{"compound": "Cu2GeTe3", "space_group": "Imm2", "system": "-2% biaxial strain in the (010) plane", "method": "DFT (r2SCAN)", "density of states within about 0.2 eV of the Fermi level [states/eV per atom]": 0.134, "energy relative to the unstrained cell [meV/atom]": 7.349, "mean in-plane stress, positive in tension [GPa]": -2.245}
{"compound": "cubic BaLaAuGa intermetallic", "space_group": "F-43m, No. 216", "method": "WC", "density of states within about 0.2 eV of the Fermi level [states/eV per atom]": 0.754, "mean Fermi velocity [10⁵ m/s]": 4.694}
{"compound": "trigonal Ti3VC2Sn2", "space_group": "P3m1, No. 156", "method": "DFT (LDA)", "density of states within about 0.2 eV of the Fermi level [states/eV per atom]": 0.607}
{"compound": "orthorhombic Pt3Cu intermetallic", "space_group": "Cmmm, No. 65", "method": "DFT (LDA)", "density of states within about 0.2 eV of the Fermi level [states/eV per atom]": 0.785, "mean Fermi velocity [10⁵ m/s]": 5.248}